Computed values

Within r2SCAN, an O atom (bonded to 1 In, 2 Ga and 1 Zn; 3.74 Å from the defect) at interstitial H (charge -1; as a hydroxyl; nearest metals Zn at 2.3 Å, Zn at 2.4 Å, Ga at 2.7 Å, Zn at 2.7 Å and Ga at 2.7 Å) in a-InGaZnO (In:Ga:Zn = 2:2:1) (remark: not checked against measurements; a learned potential made the glass; the structure isn't a minimum in HSE06; metals trap two of the electrons, and in HSE06 such forms are almost never as stable as charge +1; without the cell's charged background, about 0.2 eV higher per unit of positive charge; with the core hole its sign may differ) is found to have a ΔEB(O 1s, initial state) with respect to the pristine-film O average of 0.22 eV and a defect-induced initial-state shift in the O 1s binding energy of the same atom of 0.00 eV. Within r2SCAN, an O atom (bonded to 3 In and 1 Zn; 3.19 Å from the defect) at an O vacancy holding two H (charge +2; as one H on metal and a hydroxyl; the missing O was bonded to 3 In; nearest metals In at 2.1 Å, In at 2.5 Å, Zn at 2.8 Å, In at 2.9 Å and Zn at 3.4 Å) in a-InGaZnO (In:Ga:Zn = 4:2:3) (remark: not checked against measurements; a learned potential made the glass; without the cell's charged background, about 0.2 eV higher per unit of positive charge; with the core hole its sign may differ) is found to have a ΔEB(O 1s, initial state) with respect to the pristine-film O average of 0.34 eV and a defect-induced initial-state shift in the O 1s binding energy of the same atom of 0.04 eV. An O atom (bonded to 2 In and 2 Ga; 2.51 Å from the defect) at interstitial H (charge +1; as a hydroxyl; nearest metals Ga at 2.3 Å, In at 2.5 Å, In at 2.5 Å, Ga at 2.7 Å and Ga at 2.9 Å) in non-crystalline In-Ga oxide of metal composition In:Ga = 1:2 was studied in r2SCAN (remark: not checked against measurements; a learned potential made the glass; without the cell's charged background, about 0.2 eV higher per unit of positive charge; with the core hole its sign may differ), where its ΔEB(O 1s, initial state) with respect to the pristine-film O average equals -0.04 eV and its defect-induced initial-state shift in the O 1s binding energy of the same atom equals 0.00 eV. Within r2SCAN, an O atom (bonded to 2 In and 2 Zn; 3.95 Å from the defect) at interstitial H (charge -1; as a hydroxyl; nearest metals Ga at 2.4 Å, Ga at 2.5 Å, In at 2.6 Å, Zn at 3.0 Å and In at 3.1 Å) in a-InGaZnO (In:Ga:Zn = 5:1:3) (remark: not checked against measurements; a learned potential made the glass; it may ionize in a larger cell; metals trap two of the electrons, and in HSE06 such forms are almost never as stable as charge +1; includes a lasting rearrangement of the glass; without the cell's charged background, about 0.2 eV higher per unit of positive charge; with the core hole its sign may differ) is found to have a ΔEB(O 1s, initial state) with respect to the pristine-film O average of 0.23 eV and a defect-induced initial-state shift in the O 1s binding energy of the same atom of 0.42 eV. An O atom (bonded to 3 Ga; 3.80 Å from the defect) at interstitial H (charge -1; as H on metal; nearest metals Ga at 1.5 Å, Ga at 2.0 Å, Ga at 3.2 Å, Zn at 3.3 Å and Ga at 3.6 Å) in non-crystalline Ga-Zn oxide of metal composition Ga:Zn = 5:1 was studied in r2SCAN (remark: not checked against measurements; a learned potential made the glass; usually not the lowest form at this charge; includes a lasting rearrangement of the glass; without the cell's charged background, about 0.2 eV higher per unit of positive charge; with the core hole its sign may differ), where its ΔEB(O 1s, initial state) with respect to the pristine-film O average equals 0.13 eV and its defect-induced initial-state shift in the O 1s binding energy of the same atom equals 0.11 eV. An O atom (bonded to 2 Ga and 1 Zn; 3.24 Å from the defect) at interstitial H (charge -1; as H on metal; nearest metals Ga at 1.6 Å, Zn at 1.8 Å, Ga at 2.9 Å, Ga at 3.2 Å and Zn at 3.2 Å) in non-crystalline Ga-Zn oxide of metal composition Ga:Zn = 2:1 was studied in r2SCAN (remark: not checked against measurements; a learned potential made the glass; usually not the lowest form at this charge; includes a lasting rearrangement of the glass; without the cell's charged background, about 0.2 eV higher per unit of positive charge; with the core hole its sign may differ), where its ΔEB(O 1s, initial state) with respect to the pristine-film O average equals -0.03 eV and its defect-induced initial-state shift in the O 1s binding energy of the same atom equals 0.11 eV. Within r2SCAN, an O atom (bonded to 2 Ga and 1 Zn; 2.71 Å from the defect) at an O vacancy holding one H (charge -1; as H on metal; the missing O was bonded to 1 In, 1 Ga and 1 Zn; nearest metals Zn at 1.6 Å, Ga at 2.0 Å, In at 2.5 Å, Ga at 3.2 Å and Zn at 3.7 Å) in low-density amorphous InGaZnO₄ (4.75 g/cm³) (remark: not checked against measurements; a learned potential made the glass; metals trap two of the electrons, and in HSE06 such forms are almost never as stable as charge +1; without the cell's charged background, about 0.2 eV higher per unit of positive charge; with the core hole its sign may differ) is found to have a ΔEB(O 1s, initial state) with respect to the pristine-film O average of 0.07 eV and a defect-induced initial-state shift in the O 1s binding energy of the same atom of -0.13 eV. An O atom (bonded to 3 In and 1 Ga; 3.15 Å from the defect) at an O vacancy (charge +2; the missing O was bonded to 2 In and 1 Ga; nearest metals Ga at 1.9 Å, In at 2.2 Å, In at 2.2 Å, In at 3.4 Å and In at 3.8 Å) in amorphous In-Ga-Zn oxide (In:Ga:Zn = 3:1:1) was studied in r2SCAN (remark: not checked against measurements; a learned potential made the glass; includes a lasting rearrangement of the glass; without the cell's charged background, about 0.2 eV higher per unit of positive charge; with the core hole its sign may differ), where its ΔEB(O 1s, initial state) with respect to the pristine-film O average equals 0.13 eV and its defect-induced initial-state shift in the O 1s binding energy of the same atom equals 0.25 eV. Within r2SCAN, an O atom (bonded to 1 In, 2 Ga and 1 Zn; 3.83 Å from the defect) at an O vacancy holding one H (charge -1; as H on metal; the missing O was bonded to 1 Ga and 3 Zn; nearest metals Ga at 1.6 Å, Zn at 1.6 Å, Ga at 2.0 Å, Ga at 3.2 Å and Ga at 3.3 Å) in a-InGaZnO (In:Ga:Zn = 1:3:2) (remark: not checked against measurements; a learned potential made the glass; it may ionize in a larger cell; metals trap two of the electrons, and in HSE06 such forms are almost never as stable as charge +1; without the cell's charged background, about 0.2 eV higher per unit of positive charge; with the core hole its sign may differ) is found to have a ΔEB(O 1s, initial state) with respect to the pristine-film O average of 0.02 eV and a defect-induced initial-state shift in the O 1s binding energy of the same atom of 0.01 eV. An O atom (bonded to 2 In and 2 Zn; 2.68 Å from the defect) at interstitial H (charge -1; as H on metal; nearest metals Zn at 1.6 Å, Zn at 1.8 Å, In at 2.2 Å, Zn at 2.6 Å and Zn at 3.4 Å) in amorphous In-Zn oxide (In:Zn = 1:3) was studied in r2SCAN (remark: not checked against measurements; a learned potential made the glass; usually not the lowest form at this charge; includes a lasting rearrangement of the glass; without the cell's charged background, about 0.2 eV higher per unit of positive charge; with the core hole its sign may differ), where its ΔEB(O 1s, initial state) with respect to the pristine-film O average equals 0.20 eV and its defect-induced initial-state shift in the O 1s binding energy of the same atom equals -0.03 eV. An O atom (bonded to 4 In and 1 Zn; 3.89 Å from the defect) at interstitial H (charge -1; as H on metal; nearest metals Zn at 1.6 Å, In at 2.0 Å, Zn at 2.8 Å, Zn at 3.5 Å and Zn at 3.6 Å) in a-InGaZnO (In:Ga:Zn = 2:1:2) was studied in r2SCAN (remark: not checked against measurements; a learned potential made the glass; usually not the lowest form at this charge; without the cell's charged background, about 0.2 eV higher per unit of positive charge; with the core hole its sign may differ), where its ΔEB(O 1s, initial state) with respect to the pristine-film O average equals -0.14 eV and its defect-induced initial-state shift in the O 1s binding energy of the same atom equals 0.01 eV. Within r2SCAN, an O atom (bonded to 2 In and 1 Ga; 2.59 Å from the defect) at an O vacancy holding one H (charge +1; as H on metal; the missing O was bonded to 2 In, 1 Ga and 1 Zn; nearest metals In at 2.0 Å, In at 2.2 Å, Ga at 2.3 Å, Zn at 2.9 Å and Ga at 3.3 Å) in a-InGaZnO (In:Ga:Zn = 3:1:2) (remark: not checked against measurements; a learned potential made the glass; without the cell's charged background, about 0.2 eV higher per unit of positive charge; with the core hole its sign may differ) is found to have a ΔEB(O 1s, initial state) with respect to the pristine-film O average of 0.34 eV and a defect-induced initial-state shift in the O 1s binding energy of the same atom of 0.04 eV. An O atom (bonded to 2 In and 1 Ga; 2.74 Å from the defect) at interstitial H (charge -1; as H on metal; nearest metals In at 1.8 Å, Ga at 2.2 Å, Ga at 2.7 Å, Zn at 3.1 Å and In at 3.1 Å) in a-InGaZnO (In:Ga:Zn = 1:2:1) was studied in r2SCAN (remark: not checked against measurements; a learned potential made the glass; usually not the lowest form at this charge; without the cell's charged background, about 0.2 eV higher per unit of positive charge; with the core hole its sign may differ), where its ΔEB(O 1s, initial state) with respect to the pristine-film O average equals -0.58 eV and its defect-induced initial-state shift in the O 1s binding energy of the same atom equals -0.10 eV. An O atom (bonded to 2 In and 2 Ga; 3.42 Å from the defect) at an O vacancy (charge 0; the missing O was bonded to 1 In and 2 Ga; nearest metals Ga at 1.6 Å, Ga at 1.7 Å, In at 2.0 Å, Ga at 3.0 Å and Ga at 3.3 Å) in amorphous In-Ga-Zn oxide (In:Ga:Zn = 1:4:1) was studied in r2SCAN (remark: not checked against measurements; a learned potential made the glass; with the core hole its sign may differ), where its ΔEB(O 1s, initial state) with respect to the pristine-film O average equals 0.15 eV and its defect-induced initial-state shift in the O 1s binding energy of the same atom equals -0.05 eV. An O atom (neighbours Ga at 1.88 Å (which has 4 O), Zn at 1.96 Å (4 O), Zn at 2.09 Å (4 O), Zn at 2.18 Å (4 O); 2.66 Å from the defect) at an O vacancy (charge +2; the missing O was bonded to 1 Ga and 2 Zn; nearest metals Zn at 2.3 Å, Zn at 2.6 Å, Zn at 2.7 Å, Zn at 2.7 Å and Ga at 3.1 Å) in non-crystalline Ga-Zn oxide of metal composition Ga:Zn = 1:5 was studied in r2SCAN (remark: not checked against measurements; a learned potential made the glass; includes a lasting rearrangement of the glass; without the cell's charged background, about 0.2 eV higher per unit of positive charge; with the core hole its sign may differ), where its ΔEB(O 1s, initial state) with respect to the pristine-film O average equals 0.35 eV and its defect-induced initial-state shift in the O 1s binding energy of the same atom equals 0.72 eV. An O atom (bonded to 2 In and 2 Zn; 2.83 Å from the defect) at interstitial H (charge +1; as a hydroxyl; nearest metals Zn at 2.5 Å, In at 2.5 Å, In at 2.6 Å, Ga at 2.7 Å and In at 3.1 Å) in a-InGaZnO (In:Ga:Zn = 2:1:1) was studied in r2SCAN (remark: not checked against measurements; a learned potential made the glass; without the cell's charged background, about 0.2 eV higher per unit of positive charge; with the core hole its sign may differ), where its ΔEB(O 1s, initial state) with respect to the pristine-film O average equals -0.02 eV and its defect-induced initial-state shift in the O 1s binding energy of the same atom equals -0.11 eV. Within r2SCAN, an O atom (bonded to 2 In, 1 Ga and 1 Zn; 3.63 Å from the defect) at an O vacancy holding one H (charge -1; as H on metal; the missing O was bonded to 2 In and 2 Zn; nearest metals Zn at 1.9 Å, In at 1.9 Å, Zn at 2.3 Å, In at 2.6 Å and Zn at 3.7 Å) in a-InGaZnO (In:Ga:Zn = 2:1:3) (remark: not checked against measurements; a learned potential made the glass; it may ionize in a larger cell; metals trap two of the electrons, and in HSE06 such forms are almost never as stable as charge +1; without the cell's charged background, about 0.2 eV higher per unit of positive charge; with the core hole its sign may differ) is found to have a ΔEB(O 1s, initial state) with respect to the pristine-film O average of 0.01 eV and a defect-induced initial-state shift in the O 1s binding energy of the same atom of -0.03 eV. An O atom (bonded to 1 In, 1 Ga and 1 Zn; 2.97 Å from the defect) at interstitial H (charge -1; as H on metal; nearest metals In at 1.8 Å, In at 1.9 Å, Zn at 2.2 Å, Zn at 2.9 Å and Zn at 3.2 Å) in a-InGaZnO (In:Ga:Zn = 1:1:2) was studied in r2SCAN (remark: not checked against measurements; a learned potential made the glass; usually not the lowest form at this charge; includes a lasting rearrangement of the glass; without the cell's charged background, about 0.2 eV higher per unit of positive charge; with the core hole its sign may differ), where its ΔEB(O 1s, initial state) with respect to the pristine-film O average equals -0.45 eV and its defect-induced initial-state shift in the O 1s binding energy of the same atom equals 0.15 eV. Within r2SCAN, an O atom (bonded to 3 Ga; 3.47 Å from the defect) at interstitial H (charge +1; as a hydroxyl; nearest metals Ga at 2.4 Å, Ga at 2.5 Å, Ga at 2.5 Å, Ga at 2.7 Å and Ga at 2.8 Å) in amorphous Ga2O3 (remark: not checked against measurements; a learned potential made the glass; without the cell's charged background, about 0.2 eV higher per unit of positive charge; with the core hole its sign may differ) is found to have a ΔEB(O 1s, initial state) with respect to the pristine-film O average of 0.16 eV and a defect-induced initial-state shift in the O 1s binding energy of the same atom of -0.13 eV. Within r2SCAN, an O atom (bonded to 3 In; to 4 In without the defect; 3.74 Å from the defect) at an O vacancy holding one H (charge -1; as H on metal; the missing O was bonded to 2 In and 2 Ga; nearest metals Ga at 2.0 Å, In at 2.1 Å, In at 2.2 Å, Ga at 2.2 Å and In at 3.5 Å) in a-InGaZnO (In:Ga:Zn = 3:2:1) (remark: not checked against measurements; a learned potential made the glass; metals trap two of the electrons, and in HSE06 such forms are almost never as stable as charge +1; without the cell's charged background, about 0.2 eV higher per unit of positive charge; with the core hole its sign may differ) is found to have a ΔEB(O 1s, initial state) with respect to the pristine-film O average of -0.74 eV and a defect-induced initial-state shift in the O 1s binding energy of the same atom of -0.43 eV. An O atom (bonded to 1 In and 2 Ga; 2.55 Å from the defect) at interstitial H (charge -1; as H on metal; nearest metals Ga at 1.7 Å, In at 2.3 Å, Ga at 2.5 Å, In at 2.8 Å and In at 3.1 Å) in non-crystalline In-Ga oxide of metal composition In:Ga = 1:5 was studied in r2SCAN (remark: not checked against measurements; a learned potential made the glass; usually not the lowest form at this charge; without the cell's charged background, about 0.2 eV higher per unit of positive charge; with the core hole its sign may differ), where its ΔEB(O 1s, initial state) with respect to the pristine-film O average equals -0.29 eV and its defect-induced initial-state shift in the O 1s binding energy of the same atom equals -0.25 eV. An O atom (bonded to 3 In; 3.79 Å from the defect) at an O vacancy (charge 0; the missing O was bonded to 3 In; nearest metals In at 1.7 Å, In at 2.0 Å, In at 2.6 Å, In at 3.8 Å and In at 3.8 Å) in amorphous In₂O₃ was studied in r2SCAN (remark: not checked against measurements; a learned potential made the glass; it may ionize in a larger cell; with the core hole its sign may differ), where its ΔEB(O 1s, initial state) with respect to the pristine-film O average equals -0.07 eV and its defect-induced initial-state shift in the O 1s binding energy of the same atom equals -0.06 eV. An O atom (bonded to 2 In and 2 Zn; 3.12 Å from the defect) at an O vacancy (charge +2; the missing O was bonded to 1 In and 3 Zn; nearest metals Zn at 1.8 Å, Zn at 2.4 Å, Zn at 2.5 Å, Zn at 2.9 Å and In at 3.2 Å) in a-InGaZnO (In:Ga:Zn = 5:1:6) was studied in r2SCAN (remark: not checked against measurements; a learned potential made the glass; without the cell's charged background, about 0.2 eV higher per unit of positive charge; with the core hole its sign may differ), where its ΔEB(O 1s, initial state) with respect to the pristine-film O average equals -0.07 eV and its defect-induced initial-state shift in the O 1s binding energy of the same atom equals -0.34 eV. Within r2SCAN, an O atom (bonded to 4 Zn; 3.48 Å from the defect) at an O vacancy (charge 0; the missing O was bonded to 1 Ga and 2 Zn; nearest metals Zn at 1.5 Å, Ga at 1.6 Å, Zn at 1.8 Å, Zn at 3.4 Å and In at 3.6 Å) in a-InGaZnO (In:Ga:Zn = 1:1:4) (remark: not checked against measurements; a learned potential made the glass; with the core hole its sign may differ) is found to have a ΔEB(O 1s, initial state) with respect to the pristine-film O average of -0.51 eV and a defect-induced initial-state shift in the O 1s binding energy of the same atom of 0.08 eV. An O atom (bonded to 2 Ga and 1 Zn; 3.01 Å from the defect) at an O vacancy (charge +2; the missing O was bonded to 1 In, 2 Ga and 1 Zn; nearest metals Zn at 2.3 Å, In at 2.6 Å, Ga at 2.8 Å, Ga at 2.9 Å and Ga at 3.1 Å) in amorphous In-Ga-Zn oxide (In:Ga:Zn = 1:3:6) was studied in r2SCAN (remark: not checked against measurements; a learned potential made the glass; without the cell's charged background, about 0.2 eV higher per unit of positive charge; with the core hole its sign may differ), where its ΔEB(O 1s, initial state) with respect to the pristine-film O average equals -0.21 eV and its defect-induced initial-state shift in the O 1s binding energy of the same atom equals -0.14 eV. Within r2SCAN, an O atom (bonded to 1 In and 2 Ga; 2.69 Å from the defect) at an O vacancy holding two H (charge 0; as two H on metals; the missing O was bonded to 2 In, 1 Ga and 1 Zn; nearest metals In at 1.8 Å, Ga at 2.1 Å, Zn at 2.4 Å, In at 2.4 Å and In at 3.4 Å) in a-InGaZnO (In:Ga:Zn = 2:3:1) (remark: not checked against measurements; a learned potential made the glass; with the core hole its sign may differ) is found to have a ΔEB(O 1s, initial state) with respect to the pristine-film O average of 0.48 eV and a defect-induced initial-state shift in the O 1s binding energy of the same atom of -0.06 eV. An O atom (bonded to 4 Zn; 3.01 Å from the defect) at an O vacancy (charge +2; the missing O was bonded to 4 Zn; nearest metals Zn at 2.1 Å, Zn at 2.4 Å, Zn at 2.5 Å, Zn at 2.9 Å and Ga at 3.0 Å) in non-crystalline Ga-Zn oxide of metal composition Ga:Zn = 1:2 was studied in r2SCAN (remark: not checked against measurements; a learned potential made the glass; includes a lasting rearrangement of the glass; without the cell's charged background, about 0.2 eV higher per unit of positive charge; with the core hole its sign may differ), where its ΔEB(O 1s, initial state) with respect to the pristine-film O average equals -0.13 eV and its defect-induced initial-state shift in the O 1s binding energy of the same atom equals 0.27 eV. An O atom (bonded to 4 In; 3.61 Å from the defect) at an O vacancy holding one H (charge -1; as H on metal; the missing O was bonded to 4 In; nearest metals In at 1.7 Å, In at 1.9 Å, In at 2.2 Å, In at 3.1 Å and In at 3.7 Å) in a-InGaZnO (In:Ga:Zn = 10:1:1) was studied in r2SCAN (remark: not checked against measurements; a learned potential made the glass; it may ionize in a larger cell; metals trap two of the electrons, and in HSE06 such forms are almost never as stable as charge +1; without the cell's charged background, about 0.2 eV higher per unit of positive charge; with the core hole its sign may differ), where its ΔEB(O 1s, initial state) with respect to the pristine-film O average equals 0.02 eV and its defect-induced initial-state shift in the O 1s binding energy of the same atom equals -0.11 eV. An O atom (neighbours Zn at 1.98 Å (which has 4 O), Zn at 2.02 Å (4 O), In at 2.18 Å (6 O), In at 2.23 Å (6 O); 3.78 Å from the defect) at an O vacancy holding one H (charge +1; as H on metal; the missing O was bonded to 4 Zn; nearest metals Zn at 1.9 Å, Zn at 2.0 Å, Zn at 2.0 Å, Zn at 2.8 Å and Zn at 3.1 Å) in amorphous In-Zn oxide (In:Zn = 1:5) was studied in r2SCAN (remark: not checked against measurements; a learned potential made the glass; without the cell's charged background, about 0.2 eV higher per unit of positive charge; with the core hole its sign may differ), where its ΔEB(O 1s, initial state) with respect to the pristine-film O average equals 0.02 eV and its defect-induced initial-state shift in the O 1s binding energy of the same atom equals -0.29 eV.